Calculated properties

At the DFT-LDA level, the (110) surface of Hf2FeIn in P4/mmm (10.7 Å film) shows a density of electronic states g(E) within roughly 0.2 eV on either side of the Fermi level of 0.799 states/eV per atom.
According to TASK, ScNiAlO₄ in Imma, No. 74 (remark: not the ground state) has a max. atomic spin moment m_s of 1.668 Bohr magnetons.
At the r2SCAN+rVV10 level, a sheet of Sn2Se3 in P-3m1 (2 layers) shows an E_vac − E_F of 5.03 eV.
At the DFT (PBEsol) level, a platinum dopant on a copper site in TiWNiCu in P4mm, No. 99 (substitution level 1/8) shows a density of electronic states g(E) within roughly 0.4 eV on either side of the Fermi level of 0.903 states/eV per atom and a max. atomic spin moment m_s of 0.000 Bohr magnetons.